Ti₄C₂O (C2/m, No. 12); DFT-r2SCAN; resistivity–mean free path product along the worst axis 29.2 ×10⁻¹⁶ Ω m²
BiCrIrO₆ (P4₂nm, No. 102); r2SCAN+U; resistivity–mean free path product along the worst axis 244 ×10⁻¹⁶ Ω m²; transport spin polarization -19 %
La₅Bi₃Br (P6₃/mcm, No. 193); r2SCAN+rVV10; resistivity–mean free path product along the worst axis 61.5 ×10⁻¹⁶ Ω m²
Nb₃Ir₄Zn (P4/mmm, No. 123); DFT-r2SCAN; resistivity–mean free path product along the worst axis 9.10 ×10⁻¹⁶ Ω m²
YbCuAl₂ (R3̄m, No. 166); DFT-r2SCAN; resistivity–mean free path product along the worst axis 16.1 ×10⁻¹⁶ Ω m²
Zr₂AgGa₂ (P4/mbm, No. 127); DFT-r2SCAN; resistivity–mean free path product along the worst axis 29.1 ×10⁻¹⁶ Ω m²
Sc6RhCu5 (Cmmm); DFT-r2SCAN; resistivity–mean free path product along the worst axis 12.7 ×10⁻¹⁶ Ω m²
BaBi₃ (C2/m, No. 12); r2SCAN+rVV10; resistivity–mean free path product along the worst axis 107 ×10⁻¹⁶ Ω m²
Pd₃Pt₄Au₂ (P3m1, No. 156); DFT-r2SCAN; resistivity–mean free path product along the worst axis 15.3 ×10⁻¹⁶ Ω m²; transport spin polarization 6 %
Ti₆RuSi₂ (P6̄2m, No. 189); DFT-r2SCAN; resistivity–mean free path product along the worst axis 29.4 ×10⁻¹⁶ Ω m²
W₃Mo (Cmcm, No. 63); DFT-r2SCAN; resistivity–mean free path product along the worst axis 8.58 ×10⁻¹⁶ Ω m²
Tb₂Ni₃Si₅ (Ibam, No. 72); DFT-r2SCAN; resistivity–mean free path product along the worst axis 38.2 ×10⁻¹⁶ Ω m²
Sr₂Ir₃Zn₂ (C2/m, No. 12); DFT-r2SCAN; resistivity–mean free path product along the worst axis 62.4 ×10⁻¹⁶ Ω m²
BaSr₈In₂ (C2/m, No. 12); DFT-r2SCAN; resistivity–mean free path product along the worst axis 77.9 ×10⁻¹⁶ Ω m²; transport spin polarization 11 %
Mg₂Ir₂Ga (P4/mbm, No. 127); DFT-r2SCAN; resistivity–mean free path product along the worst axis 53.3 ×10⁻¹⁶ Ω m²
ScIrGe (P4/nmm, No. 129); DFT-r2SCAN; resistivity–mean free path product along the worst axis 35.2 ×10⁻¹⁶ Ω m²
YGa4 (P21/m); DFT-r2SCAN; resistivity–mean free path product along the worst axis 55.1 ×10⁻¹⁶ Ω m²
BaGaGe (P6̄m2, No. 187); DFT-r2SCAN; resistivity–mean free path product along the worst axis 49.8 ×10⁻¹⁶ Ω m²
Sr₂MgAg₂Zn (Ibam, No. 72); DFT-r2SCAN; resistivity–mean free path product along the worst axis 35.4 ×10⁻¹⁶ Ω m²
Ca₂TiIrO₆ (P2₁/c, No. 14); DFT-r2SCAN; resistivity–mean free path product along the worst axis 37.5 ×10⁻¹⁶ Ω m²; transport spin polarization -100 %
V₁₂MoRu₃ (P4/mmm, No. 123); DFT-r2SCAN; resistivity–mean free path product along the worst axis 11.9 ×10⁻¹⁶ Ω m²
MoNi₂Pd (Pmmm, No. 47); DFT-r2SCAN; resistivity–mean free path product along the worst axis 10.3 ×10⁻¹⁶ Ω m²
Ti₆Ge₂Sb (P6̄2m, No. 189); DFT-r2SCAN; resistivity–mean free path product along the worst axis 60.1 ×10⁻¹⁶ Ω m²
Sc₆Zr₂N (C2/c, No. 15); DFT-r2SCAN; resistivity–mean free path product along the worst axis 79.7 ×10⁻¹⁶ Ω m²; transport spin polarization 28 %